a-InGaZnO4, O atom (bonded to 2 In, 1 Ga and 1 Zn; 3.89 Å from the defect) at an O vacancy (charge 0; the missing O was bonded to 1 In and 3 Zn; nearest metals In at 1.6 Å, Zn at 1.8 Å, Zn at 2.2 Å, Zn at 2.6 Å and In at 3.2 Å) by LAK on r2SCAN geometries (remark: such values missed their lab check; a learned potential made the glass) -> ¹⁷O quadrupole coupling constant (C_Q) 1.57 MHz
amorphous Ga-Zn oxide (Ga:Zn = 1:2), O atom (bonded to 2 Ga and 2 Zn; 2.96 Å from the defect) at an O vacancy holding one H (charge +1; as H on metal; the missing O was bonded to 2 Ga and 2 Zn; nearest metals Ga at 1.7 Å, Zn at 2.5 Å, Zn at 2.7 Å, Zn at 3.4 Å and Ga at 3.6 Å) by HSE06 on r2SCAN geometries (remark: such values missed their lab check; a learned potential made the glass; includes a lasting rearrangement of the glass) -> ¹⁷O quadrupole coupling constant (C_Q) -3.10 MHz
a-InGaZnO (In:Ga:Zn = 10:1:1), O atom (bonded to 3 In and 1 Zn; 3.43 Å from the defect) at an O vacancy (charge +2; the missing O was bonded to 2 In and 1 Ga; nearest metals In at 2.0 Å, In at 2.2 Å, Ga at 2.3 Å, In at 3.6 Å and Zn at 3.8 Å) by LAK on r2SCAN geometries (remark: such values missed their lab check; a learned potential made the glass; includes a lasting rearrangement of the glass) -> ¹⁷O quadrupole coupling constant (C_Q) 4.29 MHz
amorphous In-Ga-Zn oxide (In:Ga:Zn = 2:2:1), O atom (bonded to 1 In, 1 Ga and 1 Zn at 1.88 to 2.08 Å), defect-free, quenched sample 1 by HSE06 on r2SCAN geometries (remark: such values missed their lab check; a learned potential made the glass) -> ¹⁷O quadrupole coupling constant (C_Q) 3.65 MHz
amorphous In-Ga-Zn oxide (In:Ga:Zn = 1:1:4), O atom (bonded to 1 Ga and 2 Zn; 2.70 Å from the defect) at interstitial H (charge -1; as H on metal; nearest metals Zn at 1.7 Å, Zn at 1.7 Å, In at 2.8 Å, Ga at 3.0 Å and Zn at 3.4 Å) by r2SCAN (remark: such values missed their lab check; a learned potential made the glass; usually not the lowest form at this charge) -> ¹⁷O quadrupole coupling constant (C_Q) 4.68 MHz, EFG tensor asymmetry 0.21
amorphous GaZnO_x (Ga/Zn = 1/1), O atom (bonded to 2 Ga and 1 Zn; 2.91 Å from the defect) at an O vacancy holding one H (charge -1; as H on metal; the missing O was bonded to 2 Ga and 1 Zn; nearest metals Ga at 1.9 Å, Zn at 1.9 Å, Ga at 2.4 Å, Zn at 3.2 Å and Ga at 3.3 Å) by LAK on r2SCAN geometries (remark: such values missed their lab check; a learned potential made the glass; metals trap two of the electrons, and in HSE06 such forms are almost never as stable as charge +1) -> ¹⁷O quadrupole coupling constant (C_Q) 5.50 MHz
amorphous InZnO_x (In/Zn = 1/1), O atom (bonded to 2 In and 1 Zn; 2.40 Å from the defect) at interstitial H (charge -1; as H on metal; nearest metals In at 2.0 Å, In at 2.0 Å, Zn at 2.8 Å, In at 2.9 Å and In at 3.8 Å) by LAK on r2SCAN geometries (remark: such values missed their lab check; a learned potential made the glass; usually not the lowest form at this charge) -> ¹⁷O quadrupole coupling constant (C_Q) 6.11 MHz
a-InGaZnO (In:Ga:Zn = 4:2:3), O atom (of a hydroxyl; neighbours Zn at 2.02 Å (which has 4 O), Zn at 2.05 Å (4 O), In at 2.30 Å (6 O); H at 0.993 Å; 0.99 Å from the defect) at interstitial H (charge +1; as a hydroxyl; nearest metals Zn at 2.3 Å, Zn at 2.4 Å, In at 2.7 Å, In at 2.8 Å and Ga at 2.9 Å) by r2SCAN (remark: such values missed their lab check; a learned potential made the glass; the structure isn't a minimum in HSE06; includes a lasting rearrangement of the glass) -> ¹⁷O quadrupole coupling constant (C_Q) -3.79 MHz, EFG tensor asymmetry 0.58
a-InGaZnO (In:Ga:Zn = 1:3:6), O atom (bonded to 1 Ga and 3 Zn at 1.84 to 2.04 Å), defect-free, quenched sample 1 by r2SCAN (remark: such values missed their lab check; a learned potential made the glass) -> ¹⁷O quadrupole coupling constant (C_Q) -2.25 MHz, EFG tensor asymmetry 0.06
a-InGaZnO (In:Ga:Zn = 2:1:1), O atom (bonded to 1 In, 1 Ga and 2 Zn; 3.73 Å from the defect) at interstitial H (charge -1; as a hydroxyl; nearest metals Ga at 2.4 Å, In at 2.7 Å, In at 2.9 Å, Zn at 2.9 Å and In at 3.1 Å) by r2SCAN (remark: such values missed their lab check; a learned potential made the glass; the structure isn't a minimum in HSE06; it may ionize in a larger cell; metals trap two of the electrons, and in HSE06 such forms are almost never as stable as charge +1; includes a lasting rearrangement of the glass) -> ¹⁷O quadrupole coupling constant (C_Q) 2.82 MHz, EFG tensor asymmetry 0.74
a-InGaZnO (In:Ga:Zn = 1:2:1), O atom (bonded to 2 In and 1 Zn; 2.93 Å from the defect) at an O vacancy holding one H (charge +1; as H on metal; the missing O was bonded to 1 Ga and 3 Zn; nearest metals Zn at 1.7 Å, Zn at 1.9 Å, Zn at 2.1 Å, Ga at 2.7 Å and In at 3.5 Å) by HSE06 on r2SCAN geometries (remark: such values missed their lab check; a learned potential made the glass) -> ¹⁷O quadrupole coupling constant (C_Q) 6.03 MHz
amorphous In-Ga-Zn oxide (In:Ga:Zn = 4:1:1), O atom (bonded to 4 In; 3.42 Å from the defect) at an O vacancy (charge +2; the missing O was bonded to 3 In and 1 Zn; nearest metals In at 2.4 Å, In at 2.6 Å, Zn at 2.6 Å, In at 2.7 Å and In at 3.3 Å) by r2SCAN (remark: such values missed their lab check; a learned potential made the glass) -> ¹⁷O quadrupole coupling constant (C_Q) 1.77 MHz, EFG tensor asymmetry 0.74
amorphous GaZnO_x (Ga/Zn = 5/1), O atom (bonded to 1 Ga and 3 Zn at 1.85 to 2.08 Å), defect-free, quenched sample 1 by HSE06 on r2SCAN geometries (remark: such values missed their lab check; a learned potential made the glass) -> ¹⁷O quadrupole coupling constant (C_Q) 2.91 MHz
a-InGaZnO (In:Ga:Zn = 5:1:3), O atom (bonded to 3 In at 2.11 to 2.14 Å), defect-free, quenched sample 2 by HSE06 on r2SCAN geometries (remark: such values missed their lab check; a learned potential made the glass) -> ¹⁷O quadrupole coupling constant (C_Q) 4.98 MHz
amorphous InZnO_x (In/Zn = 1/3), O atom (of a hydroxyl; neighbours Zn at 2.02 Å (which has 4 O), In at 2.23 Å (6 O), In at 2.50 Å (6 O); H at 0.993 Å; 0.99 Å from the defect) at interstitial H (charge +1; as a hydroxyl; nearest metals Zn at 2.1 Å, Zn at 2.4 Å, In at 2.6 Å, In at 2.7 Å and Zn at 2.7 Å) by r2SCAN (remark: such values missed their lab check; a learned potential made the glass; includes a lasting rearrangement of the glass) -> ¹⁷O quadrupole coupling constant (C_Q) -3.84 MHz, EFG tensor asymmetry 0.71
a-InGaZnO (In:Ga:Zn = 3:1:2), O atom (bonded to 2 In, 1 Ga and 1 Zn; 4.00 Å from the defect) at interstitial H (charge +1; as a hydroxyl; nearest metals In at 2.6 Å, In at 2.7 Å, In at 2.7 Å, Zn at 2.9 Å and Ga at 3.0 Å) by HSE06 on r2SCAN geometries (remark: such values missed their lab check; a learned potential made the glass; the structure isn't a minimum in HSE06) -> ¹⁷O quadrupole coupling constant (C_Q) -2.16 MHz
a-InGaZnO (In:Ga:Zn = 2:1:3), O atom (bonded to 2 In and 2 Zn; 3.97 Å from the defect) at an O vacancy (charge 0; the missing O was bonded to 2 In, 1 Ga and 1 Zn; nearest metals In at 1.9 Å, In at 2.2 Å, Ga at 2.4 Å, Zn at 3.0 Å and Zn at 3.4 Å) by HSE06 on r2SCAN geometries (remark: such values missed their lab check; a learned potential made the glass; includes a lasting rearrangement of the glass) -> ¹⁷O quadrupole coupling constant (C_Q) 3.79 MHz
amorphous In-Ga-Zn oxide (In:Ga:Zn = 2:1:2), O atom (bonded to 1 In and 2 Zn; to 2 In and 1 Zn without the defect; 3.01 Å from the defect) at an O vacancy (charge +2; the missing O was bonded to 1 Ga and 3 Zn; nearest metals Ga at 2.1 Å, Zn at 2.2 Å, Zn at 2.3 Å, Zn at 2.7 Å and Zn at 3.2 Å) by LAK on r2SCAN geometries (remark: such values missed their lab check; a learned potential made the glass; includes a lasting rearrangement of the glass) -> ¹⁷O quadrupole coupling constant (C_Q) 2.36 MHz
amorphous InGaO_x (In/Ga = 1/1), O atom (bonded to 3 In and 1 Ga; 3.53 Å from the defect) at interstitial H (charge -1; as a hydroxyl; nearest metals In at 2.6 Å, In at 2.7 Å, Ga at 2.8 Å, In at 2.8 Å and In at 3.0 Å) by LAK on r2SCAN geometries (remark: such values missed their lab check; a learned potential made the glass; the structure isn't a minimum in HSE06; metals trap two of the electrons, and in HSE06 such forms are almost never as stable as charge +1; includes a lasting rearrangement of the glass) -> ¹⁷O quadrupole coupling constant (C_Q) 2.21 MHz
a-InGaZnO (In:Ga:Zn = 1:1:2), O atom (bonded to 1 Ga and 3 Zn at 1.93 to 2.04 Å), defect-free, quenched sample 2 by HSE06 on r2SCAN geometries (remark: such values missed their lab check; a learned potential made the glass) -> ¹⁷O quadrupole coupling constant (C_Q) 2.62 MHz